Simulation summary

compound & space group & system & method & remark & result \\
\hline
CsSrBi & P4/nmm & at 3 GPa & SG4 & - & second-order elastic constant C13 20.52 GPa; second-order elastic constant C33 40.52 GPa; second-order elastic constant C44 1.26 GPa; Hill-averaged Poisson ratio 0.406 \\
ZrNi2Cd3 & P6/mmm & - & SCAN & - & theoretical E_g 0.0 eV \\
monoclinic Ba4PPt & P2/m, No. 10 & - & SG4 & - & theoretical E_g 0.0 eV \\
orthorhombic Co2Fe3Sn3 & Pmmm, No. 47 & - & GGA-PBEsol & - & total magnetic moment per atom 0.8 μ_B/atom \\
tetragonal NbPt3 & I4/mmm, No. 139 & - & SOGGA & - & formation energy -0.7 eV per atom \\
NbTaV2C4 & C2/m & - & PET-OMat-S (machine-learned potential) & - & atomic volume 10 A^3/atom \\
tetragonal Ni4Pt3Si & P4/mmm, No. 123 & P = 9 GPa & r²SCAN & - & DOS near E_F (about ±0.2 eV) 0.724 states/eV per atom; electron spin polarization in an energy window around E_F -40.73 %; maximum local spin moment 0.862 μ_B \\
tetragonal Ca6O2SiSn & P4/mmm, No. 123 & ordered, space group P4/mmm, 67% unlike pairs & PET-OMat-S (machine-learned potential) & - & relative energy vs. Fm-3m ordering -2.491 meV atom⁻¹ \\
tetragonal Fe7Pd9 & I4/mmm, No. 139 & ε_biax = -0.5% in the (110) plane & GGA-PBEsol & not the ground state & DOS near E_F (about ±0.4 eV) 1.493 states/eV per atom; electron spin polarization in an energy window around E_F -12.87 %; maximum local spin moment 2.961 μ_B; energy relative to the unstrained structure 0.555 meV atom⁻¹; direction-averaged in-plane stress σ_ip (positive for tension) -1.543 GPa \\
monoclinic C4H4O2 & P21, No. 4 & P = 1.5 GPa & PBEsol+D3(BJ) & doubtful & reciprocal of the direction-averaged inverse hole effective mass 2.761 m₀ \\
orthorhombic Al4Co2Cu3 & Pmmm, No. 47 & - & GGA-PBEsol & - & DOS near E_F (about ±0.2 eV) 0.763 states/eV per atom; electron spin polarization in an energy window around E_F -49.30 %; maximum local spin moment 1.338 μ_B \\
trigonal F6MoSb & P-3, No. 147 & - & r²SCAN & not the ground state & maximum local spin moment 2.608 μ_B \\
Cd4Hg2SeSTe4 & C222 & +0.5% biaxial strain in the (001) plane & CAM-B3LYP & - & theoretical E_g 3.1 eV \\
trigonal CuLuP2Se6 & P-31c, No. 163 & - & rev-vdW-DF2 & - & conduction-band effective mass 0.87 m₀ \\
hexagonal AsIn & P-6m2, No. 187 & - & WC & - & DOS near E_F (about ±0.2 eV) 0.530 states/eV per atom \\
orthorhombic C4H6I2N2Zn & Cmcm, No. 63 & P = 8 GPa & HSE06+D3 & - & longest N–neighbour distance in the first coordination sphere 1.146 angstrom; volumetric strain -30.23 % \\
tetragonal BiErZr & P4/nmm, No. 129 & - & MGGAC & doubtful & DOS near E_F (about ±0.2 eV) 2.164 states/eV per atom \\
tetragonal Ir8Ni & I4/mmm, No. 139 & - & SevenNet-l3i5 (machine-learned potential) & - & second-order elastic constant C44 156.0 GPa; Hill-averaged Poisson ratio 0.343; longitudinal acoustic velocity (polycrystalline average) 4.831 km/s; polycrystalline transverse sound velocity 2.360 km/s; Debye temperature derived from elastic moduli 325.5 K \\
hexagonal Ru2YZn3 & P6/mmm, No. 191 & - & WC & - & DOS near E_F (about ±0.2 eV) 0.741 states/eV per atom \\
tetragonal Al3Au4La & P4/mmm, No. 123 & lattice parameters set to LaAu4Ga3 values & HSE & - & second-order elastic constant C11 143.2 GPa; second-order elastic constant C12 57.13 GPa; second-order elastic constant C13 77.73 GPa; second-order elastic constant C33 171.9 GPa; Hill-averaged Poisson ratio 0.355; longitudinal acoustic velocity (polycrystalline average) 3.658 km/s \\
rhombohedral C3Hf2NZr2 & R-3m, No. 166 & - & SCAN+rVV10 & - & atomic volume 12 A^3/atom \\
ThFe2Si2 & I4/mmm & - & GGA-PBEsol & - & atomic volume 15 A^3/atom \\
trigonal Co3MnSc2 & P-3m1, No. 164 & - & GGA-PBEsol & - & formation energy -0.2 eV per atom \\
Sc3PtMn2 & P4/mmm & - & r²SCAN & - & total magnetic moment per atom 1.1 μ_B/atom \\